{"formula": "4H-SiC(0001) slab with one OH adsorbed on every first-layer Si atom", "case": "gain peak (mostly the O-H stretch of weakly hydrogen-bonded OH bonded to Hf and Si) in the infrared difference spectrum (after less before, reacting groups only, field normal to the surface, 20 cm-1 line width) of the step O-H* + HfCl4 → O-HfCl3* + HCl, A_cell = 1.0 nm²", "xc": "r2SCAN+rVV10", "remark": "an idealized termination; the product may have lower forms", "ω_harm [1/cm]": 3584}